r2SCAN run on LiGaCr4S8 (F-43m) finished: mean local plus induced spin moment per Cr atom = 3 Bohr magnetons